Compound	Case	Method	Remark	Result
the reaction Ir(MeCp)(cod)* → Ir(cyclo[CCH2CH2CHCHCH2CH2CH])(MeCp)* + H* on Ir(111) precovered with 3.7 N per nm²	1.61 nm² cell, cod: 1,5-cyclooctadiene	rev-vdW-DF2	this method missed its lab check on clean surfaces' barriers; an adsorbate's ring lies on the surface, and has nearly left its metal	activation energy of the reverse reaction from the separately adsorbed products 2.53 eV
the reaction Si3H8* → SiH3SiHSiH3* + H* on Co/Si-terminated CoSi(100) precovered with 4.3 PF3 per nm²	1.17 nm² cell	RPBE//rev-vdW-DF2	an adsorbate has partly split; further bonds break past the saddle	activation energy of the reverse reaction from the separately adsorbed products 0.78 eV
splitting of surface-bound SiH₃Cl into adsorbed SiH₂Cl and one hydrogen adatom on the silicon-terminated (112) face of tetragonal MoSi₂ precovered with 19.4 molybdenum atoms per square nanometer	slab cell with a surface area of 1.24 nm²	r2SCAN+rVV10//rev-vdW-DF2	the same calculation in rev-vdW-DF2 missed its lab check on clean surfaces' barriers; an adsorbed state may be short-lived; the path may rise further; only an estimate, as no saddle converged	activation energy of the reverse reaction from the separately adsorbed products 2.79 eV
SiH₄* → SiH₃* + H* on Mo(110) already carrying 6.2 × 10¹⁴ I adatoms/cm²	slab cell with a surface area of 1.12 nm²	RPBE//rev-vdW-DF2	an adsorbed state may be short-lived; the saddle is mainly another motion than the bond's breaking	activation energy of the reverse reaction from the separately adsorbed products 1.19 eV
CH₃OH(ads) → CH₃(ads) + OH(ads) on O-covered Ru(101̄5), initial O coverage 8.9 atoms nm⁻²	slab cell with a surface area of 1.35 nm²	rev-vdW-DF2	this method missed its lab check on clean surfaces' barriers; the layer rearranges into a higher form than its reference, and a lower one may exist; the search may have missed a lower arrangement of the layer	activation energy of the reverse reaction from the separately adsorbed products 1.71 eV
reaction Si₂Cl₆* → 2 SiCl₃* on Si-terminated NbSi₂(101̄2) precovered with 3.9 Si per nm²	slab cell with a surface area of 1.53 nm²	rev-vdW-DF2	this method missed its lab check on clean surfaces' barriers; the surface itself rearranges; the search may have missed a lower arrangement of the layer; DFT didn't follow the whole path	activation energy of the reverse reaction from the separately adsorbed products 1.98 eV
elementary step SiH₂Cl₂* → SiHCl₂* + H* on RuSi(110) (CsCl structure, Ru/Si termination) precovered with 14.4 Si nm⁻²	slab cell with a surface area of 0.97 nm²	RPBE//rev-vdW-DF2	the surface itself rearranges	activation energy of the reverse reaction from the separately adsorbed products 1.23 eV
dissociation of adsorbed SiH₂I₂ into adsorbed SiH₂I and adsorbed I on Ni-terminated δ-Ni₂Si(100), axes ordered b < a < c, at a CH₂CHCH₂ precoverage of 2.9 nm⁻²	slab cell with a surface area of 1.05 nm²	optB88-vdW//rev-vdW-DF2	the same calculation in rev-vdW-DF2 missed its lab check on clean surfaces' barriers; the layer rearranges into a higher form than its reference, and a lower one may exist; the barrier may be too high, as the path starts above the reactants' lowest state; the saddle has no imaginary mode on a rigid slab; the barrier may be too low, as DFT didn't follow the whole path	activation energy of the reverse reaction from the separately adsorbed products 1.64 eV
O loss from HCO* to give CH* and O* on the Si-terminated (110) facet of Mo₃Si already carrying 17.7 Si adatoms per nm²	slab cell with a surface area of 1.35 nm²	rev-vdW-DF2	this method missed its lab check on clean surfaces' barriers; the surface itself rearranges; an adsorbed state may be short-lived; the search may have missed a lower arrangement of the layer	activation energy of the reverse reaction from the separately adsorbed products 2.17 eV
NiCl₂* → NiCl* + Cl* on H-precovered Ni/Si-terminated NiSi(111) (2.6 H/nm²)	slab cell with a surface area of 1.16 nm²	RPBE//rev-vdW-DF2	the layer rearranges into a higher form than its reference, and a lower one may exist	activation energy of the reverse reaction from the separately adsorbed products 0.81 eV; saddle-point energy with respect to the gaseous reactant -2.22 eV; change in transition-state energy from the clean surface, with both energies relative to the gas 0.54 eV
SiH₂Cl₂(a) → SiH₂Cl(a) + Cl(a) on Si-terminated TaSi₂(101̄2) predosed to a coverage of 7.9 Br atoms/nm²	slab cell with a surface area of 1.53 nm²	RPBE//rev-vdW-DF2	the surface itself rearranges; the layer rearranges into a lower form than its reference; the layer rearranges into a higher form than its reference, and a lower one may exist; an adsorbed state may be short-lived; the layer has a lower arrangement that the search missed; may include a further rebuilding of the surface; only an estimate, as no saddle converged	activation energy of the reverse reaction from the separately adsorbed products 1.49 eV
the reaction CuI* + Al* → AlI* + Cu* on Al-terminated θ-CuAl2(001) precovered with 15.7 Al per nm²	1.46 nm² cell	optB88-vdW//rev-vdW-DF2	the same calculation in rev-vdW-DF2 missed its lab check on clean surfaces' barriers; the surface itself rearranges; an adsorbed state may be short-lived; the barrier may be too low, as DFT didn't follow the whole path; DFT didn't follow the whole path	activation energy of the reverse reaction from the separately adsorbed products 0.57 eV
splitting of surface-bound CoCl₂ into surface-bound CoCl and Cl on the Al/Co-terminated (110) face of CoAl already carrying 6.6 CH₃ adsorbates per square nanometer	slab cell with a surface area of 0.91 nm²	rev-vdW-DF2	this method missed its lab check on clean surfaces' barriers	activation energy of the reverse reaction from the separately adsorbed products 0.88 eV; saddle-point energy with respect to the gaseous reactant -1.47 eV